{"formula": "monoclinic W2MoGe3Si3", "sg": "Cm", "case": "uniaxial [001] strain of +0.75%", "xc": "SevenNet-0 (machine-learned potential)", "energy relative to the unstrained cell [meV/atom]": 0.387, "uniaxial stress, positive in tension [GPa]": 1.117}
{"formula": "orthorhombic YbSi", "sg": "Cmcm", "case": "(100) plane strained biaxially by +3%", "xc": "PET-OMat-S (machine-learned potential)", "energy relative to the unstrained cell [meV/atom]": 19.62, "mean in-plane stress, positive in tension [GPa]": 4.771}
{"formula": "trigonal Cu2InGaO4", "sg": "P-3m1", "case": "(0001) plane strained biaxially by +1.2%", "xc": "DFT-PBEsol", "energy relative to the unstrained cell [meV/atom]": 2.042, "mean in-plane stress, positive in tension [GPa]": 2.451}
{"formula": "orthorhombic In3P2Sb", "sg": "Imm2", "case": "under +4.5% shear between [010] and [100]", "xc": "PET-OMat-S (machine-learned potential)", "energy relative to the unstrained cell [meV/atom]": 3.284, "shear stress [GPa]": 0.789}
{"formula": "Sn3SiO8", "sg": "R-3", "case": "+2% uniaxial strain along [11-20]", "xc": "DFT-PBE", "energy relative to the unstrained cell [meV/atom]": 3.541, "uniaxial stress, positive in tension [GPa]": 5.577}
{"formula": "4H-SiC", "sg": "P63mc", "case": "+0.5% biaxial strain in the (0001) plane", "xc": "PET-OMAD-S (machine-learned potential)", "energy relative to the unstrained cell [meV/atom]": 0.919, "mean in-plane stress, positive in tension [GPa]": 2.819}
{"formula": "rhombohedral InGaAl2Se6", "sg": "R3", "case": "+2% [11-20] uniaxial strain, lateral dimensions fixed", "xc": "DFT-PBEsol", "energy relative to the unstrained cell [meV/atom]": 3.046, "uniaxial stress, positive in tension [GPa]": 2.337}
{"formula": "SnC", "sg": "P63mc", "case": "+2% biaxial strain in the (0001) plane", "xc": "DFT-r2SCAN", "remark": "doubtful", "energy relative to the unstrained cell [meV/atom]": 12.71}
{"formula": "monoclinic AlGaV2Se8", "sg": "C2", "case": "(001) biaxial strain, ε_∥ = +1.5%, ε_⊥ = 0", "xc": "PBE0+D3(BJ)-ATM", "remark": "doubtful: it includes the strain energy of another functional's geometry", "energy relative to the unstrained cell [meV/atom]": 2.798}
{"formula": "monoclinic TaTiV2O8", "sg": "Cm", "case": "(001) plane strained biaxially by -2%", "xc": "DFT-PBEsol", "remark": "doubtful", "energy relative to the unstrained cell [meV/atom]": 11.21}
{"formula": "tetragonal Pt2NiCu9", "sg": "P4/mmm", "case": "(110) plane strained biaxially by -3%", "xc": "SevenNet-0 (machine-learned potential)", "energy relative to the unstrained cell [meV/atom]": 16.77, "mean in-plane stress, positive in tension [GPa]": -7.210}
{"formula": "orthorhombic In2AlAs2Sb", "sg": "Imm2", "case": "(010) plane strained biaxially by +2.4%", "xc": "PET-OMat-S (machine-learned potential)", "energy relative to the unstrained cell [meV/atom]": 10.21, "mean in-plane stress, positive in tension [GPa]": 2.241}
{"formula": "monoclinic FeCrSi2", "sg": "P2_1", "case": "uniaxial [100] strain of -1.5%", "xc": "SevenNet-l3i5 (machine-learned potential)", "energy relative to the unstrained cell [meV/atom]": 1.446, "uniaxial stress, positive in tension [GPa]": -2.686}
{"formula": "FeNiSi2", "sg": "Pmn21", "case": "-3% biaxial strain in the (001) plane", "xc": "PET-OMat-S (machine-learned potential)", "energy relative to the unstrained cell [meV/atom]": 22.47, "mean in-plane stress, positive in tension [GPa]": -10.25}
{"formula": "orthorhombic titanium orthosilicate (TiSiO4)", "sg": "Cmmm", "case": "uniaxial [001] strain of +1.5%", "xc": "rigid-ion Morse (force field)", "energy relative to the unstrained cell [meV/atom]": 2.195, "uniaxial stress, positive in tension [GPa]": 4.945}
{"formula": "rhombohedral Zn5S4Se", "sg": "R3m", "case": "uniaxial [0001] strain of -1%", "xc": "DFT-PBEsol", "energy relative to the unstrained cell [meV/atom]": 0.799, "uniaxial stress, positive in tension [GPa]": -1.165}